interstitial Ni solute atom in hydrogenated amorphous silicon carbonitride SiCN:H (39% H), charge +1, Fermi level at the gap centre, ⟨lowest-energy site⟩ averaged over the simulation cells
functional: r2SCAN+rVV10 on r2SCAN geometries
remark: not checked against measurements; the glass is a bond-switching model; the glass settled further in some cells
insertion energy relative to bulk Ni: 2.29 eV
E_sol vs. isolated Ni atom: -2.56 eV

Al₃Sc (Pm-3m), Cu_Al center
functional: optB86b-vdW on r2SCAN geometries
remark: not checked against measurements
heat of solution of copper (references: bulk Cu and bulk Al): 0.05 eV

NTi₂ (P4₂/mnm), Mn_N center
functional: r²SCAN
remark: not checked against measurements
solution energy of Mn relative to bulk Mn and N₂: 7.05 eV

B₂Zr (P6/mmm), Alᵢ center
functional: optB86b-vdW on r2SCAN geometries
remark: not checked against measurements; may not be converged with the cell's size; it pushes an atom of B off its site
E_sol(Al) vs. bulk Al: 7.96 eV

Ta (Im-3m), Ag_Ta center
functional: RPBE on r2SCAN geometries
remark: not checked against measurements
E_sol(Ag) vs. bulk Ag: 0.76 eV

glassy InGaZnO₄, one H2 molecule, lowest-energy solute site in one amorphous cell, centred 2.14 Å from the nearest atom of the solute-free host, minimum solute–host separation r(H–O) = 1.84 Å
functional: PBE0-D3(BJ) on r2SCAN+rVV10 geometries
remark: not checked against measurements; a learned potential made the glass; for the intact gas, which may also react with the glass; the energy may include a settling of the glass
gas insertion energy E_ins (w.r.t. the free gas, negative for binding): 0.34 eV

porous organosilicate glass (SiCOH) with two methyl groups to three Si (modelled as Si27C18O45H54), one Ne atom, at one cell's lowest site, centred 2.69 Å from the nearest atom of the undisturbed glass, closest contact Ne to H 2.75 Å
functional: r2SCAN on r2SCAN+rVV10 geometries
remark: not checked against measurements; the glass is a bond-switching model
gas insertion energy E_ins (w.r.t. the free gas, negative for binding): -0.05 eV

aluminum interstitial in hydrogenated silicon nitride glass (SiN:H), 20 at.% hydrogen, charge +2, Fermi level at the gap centre, ⟨lowest-energy site⟩ averaged over the simulation cells
functional: PBEsol on r2SCAN geometries
remark: not checked against measurements; the glass is a bond-switching model; charge or spin leaves the guest in some cells; the guest binds to a flaw of the glass in some cells
insertion energy relative to bulk Al: 1.60 eV
E_sol vs. isolated Al atom: -2.21 eV

an extra Ba atom in hydrogenated amorphous silicon nitride (SiN:H) with 20% H, charge +2, Fermi level at mid-gap, mean over cells' lowest sites
functional: HSE06 on r2SCAN geometries
remark: not checked against measurements; the glass is a bond-switching model; the guest binds to a flaw of the glass in some cells
E_sol vs. isolated Ba atom: -3.45 eV

CTa (Fm-3m), Ru_Ta center
functional: optB86b-vdW on r2SCAN geometries
remark: not checked against measurements
heat of solution of ruthenium (references: bulk Ru and bulk Ta): 3.21 eV

additional Mg atom in phosphosilicate glass (PSG) containing one P atom for every eight Si atoms, charge +1, Fermi level at the gap centre, ⟨lowest-energy site⟩ averaged over the simulation cells
functional: r²SCAN
remark: not checked against measurements; the glass is a bond-switching model; an electronic state is unsure
insertion energy relative to bulk Mg: -0.29 eV
E_sol vs. isolated Mg atom: -2.00 eV

single added Cu atom in borophosphosilicate glass of composition B:P:Si = 3:2:14, charge +2, Fermi level at the gap centre, ⟨lowest-energy site⟩ averaged over the simulation cells
functional: PBEsol on r2SCAN geometries
remark: not checked against measurements; the glass is a bond-switching model
insertion energy relative to bulk Cu: 4.21 eV
E_sol vs. isolated Cu atom: 0.14 eV

low-density SiO₂ glass, one H2 molecule, lowest-energy solute site in one amorphous cell, centred 2.75 Å from the nearest atom of the solute-free host, minimum solute–host separation r(H–O) = 2.54 Å
functional: r2SCAN on r2SCAN+rVV10 geometries
remark: not checked against measurements; the glass is a bond-switching model
gas insertion energy E_ins (w.r.t. the free gas, negative for binding): 0.00 eV

BPSG (Si₂₈B₆P₄O₇₅ model, Si:B:P = 14:3:2), one HCl molecule, lowest-energy solute site in one amorphous cell, centred 2.67 Å from the nearest atom of the solute-free host, minimum solute–host separation r(H–O) = 1.48 Å
functional: PBE0-D3(BJ) on r2SCAN+rVV10 geometries
remark: not checked against measurements; the glass is a bond-switching model; for the intact gas, which may also react with the glass
gas insertion energy E_ins (w.r.t. the free gas, negative for binding): -0.53 eV

SiTi (Pnma), N at a vacancy trap on the Si sublattice, N neighboring 5 Ti, incl. Si vacancy formation, μ_N from NH₃ with H₂ as product, μ_Si from pure Si
functional: r2SCAN+rVV10 on rescaled r2SCAN geometries
remark: not checked against measurements
solution energy without ZPE correction: 1.64 eV
heat of solution with the ZPE correction calculated in r2SCAN: 1.20 eV

MoN (Pnma), Tiᵢ center
functional: RPBE on r2SCAN geometries
remark: not checked against measurements; the perfect host can distort, which makes this less sure
E_sol(Ti) vs. bulk Ti: 5.23 eV

calcium interstitial in hydrogenated silicon nitride glass (SiN:H), 20 at.% hydrogen, charge +2, Fermi level at the gap centre, ⟨lowest-energy site⟩ averaged over the simulation cells
functional: r²SCAN
remark: not checked against measurements; the glass is a bond-switching model; the guest binds to a flaw of the glass in some cells
insertion energy relative to bulk Ca: -1.45 eV
E_sol vs. isolated Ca atom: -3.55 eV

an extra Ba atom in amorphous Si3N4, charge 0, mean over cells' lowest sites
functional: r²SCAN
remark: not checked against measurements; a learned potential made the glass; the guest binds to a flaw of the glass in some cells
insertion energy relative to bulk Ba: -1.91 eV
E_sol vs. isolated Ba atom: -3.93 eV

Ti (P6₃/mmc), B–vacancy complex, B coordinated by 12 Ti, vacancy formation energy included, relative to α-rhombohedral boron
functional: r²SCAN
remark: not checked against measurements
solution energy without ZPE correction: 0.85 eV

interstitial Al in amorphous CaMgSi₂O₆, charge +3, Fermi level at the gap centre, ⟨lowest-energy site⟩ averaged over the simulation cells
functional: r²SCAN
remark: not checked against measurements; a learned potential made the glass
insertion energy relative to bulk Al: -2.25 eV
E_sol vs. isolated Al atom: -5.84 eV

a-SiOₓ with x = 1.5 and one extra Ga atom, charge +3, Fermi level at the gap centre, ⟨lowest-energy site⟩ averaged over the simulation cells
functional: r2SCAN+rVV10 on r2SCAN geometries
remark: not checked against measurements; the glass is a bond-switching model; charge or spin leaves the guest in some cells
insertion energy relative to bulk Ga: 6.77 eV
E_sol vs. isolated Ga atom: 3.74 eV

organosilica glass (SiCOH) with Si:CH3 = 3:1 (model composition Si₃₀C₁₀O₅₅H₃₀), one triplet O2 molecule, lowest-energy solute site in one amorphous cell, centred 2.56 Å from the nearest atom of the solute-free host, minimum solute–host separation r(O–H) = 2.65 Å
functional: r2SCAN on r2SCAN+rVV10 geometries
remark: not checked against measurements; the glass is a bond-switching model; the search can miss sites where the gas takes an electron or reacts
gas insertion energy E_ins (w.r.t. the free gas, negative for binding): -0.08 eV

AlTi (P4/mmm), P at a vacancy trap on the Ti sublattice, 7 Ti and 5 Al around P, one Al hop giving V_Al + Al_Ti, vacancy E_f included, P uptake from PH₃ with H₂ evolution, removed Ti relative to its elemental phase
functional: r²SCAN
remark: not checked against measurements; run without spin, though r2SCAN would give the crystal moments
solution energy without ZPE correction: -0.35 eV
ZPE-corrected solution energy: -0.55 eV

Al atom inserted into amorphous SiOCN containing 11% H, charge +3, Fermi level at the gap centre, ⟨lowest-energy site⟩ averaged over the simulation cells
functional: r2SCAN+rVV10 on r2SCAN geometries
remark: not checked against measurements; the glass is a bond-switching model; the glass settled further in some cells
insertion energy relative to bulk Al: 4.29 eV
E_sol vs. isolated Al atom: 0.55 eV

interstitial V in amorphous Ti₃₇Al₂₇C₃₆, relaxed from the largest voids, site-averaged
functional: RPBE on r2SCAN geometries
remark: not checked against measurements; a learned potential made the glass; the glass settled further at some sites
insertion energy relative to bulk V: 0.33 eV

interstitial Na in a bond-switching model of normal-density amorphous SiO₂, charge +1, Fermi level at the gap centre, ⟨lowest-energy site⟩ averaged over the simulation cells
functional: PBEsol on r2SCAN geometries
remark: not checked against measurements; the glass is a bond-switching model
insertion energy relative to bulk Na: -1.66 eV
E_sol vs. isolated Na atom: -2.81 eV

interstitial Co in amorphous GeSe₂, charge +2, Fermi level at the gap centre, ⟨lowest-energy site⟩ averaged over the simulation cells
functional: r2SCAN+rVV10 on r2SCAN geometries
remark: not checked against measurements; a learned potential made the glass; the guest binds to a flaw of the glass in some cells
insertion energy relative to bulk Co: 0.92 eV
E_sol vs. isolated Co atom: -3.97 eV

amorphous SiO₂ with one OH group to six Si, containing one interstitial Ru atom, charge +3, Fermi level at the gap centre, ⟨lowest-energy site⟩ averaged over the simulation cells
functional: r2SCAN+rVV10 on r2SCAN geometries
remark: not checked against measurements; the glass is a bond-switching model
insertion energy relative to bulk Ru: 9.09 eV
E_sol vs. isolated Ru atom: 2.42 eV

B₂Ti (P6/mmm), Moᵢ center
functional: PBEsol on r2SCAN geometries
remark: not checked against measurements; may not be converged with the cell's size; it pushes an atom of Ti off its site
E_sol(Mo) vs. bulk Mo: 12.46 eV

an extra K atom in amorphous Ta2O5, charge +1, Fermi level at mid-gap, mean over cells' lowest sites
functional: r2SCAN+rVV10 on r2SCAN geometries
remark: not checked against measurements; a learned potential made the glass
insertion energy relative to bulk K: -3.60 eV
E_sol vs. isolated K atom: -4.52 eV

an extra Mo atom in amorphous AlN, charge +2, Fermi level at mid-gap, mean over cells' lowest sites
functional: r²SCAN
remark: not checked against measurements; a learned potential made the glass
insertion energy relative to bulk Mo: 3.71 eV
E_sol vs. isolated Mo atom: -1.91 eV

an extra K atom in hydrogenated amorphous carbon (a-C:H) with 36% H, charge 0, mean over cells' lowest sites
functional: r2SCAN+rVV10 on r2SCAN geometries
remark: not checked against measurements; the glass is a bond-switching model; the glass settled further in some cells; charge or spin leaves the guest in some cells; an electronic state is unsure
insertion energy relative to bulk K: -0.13 eV
E_sol vs. isolated K atom: -1.05 eV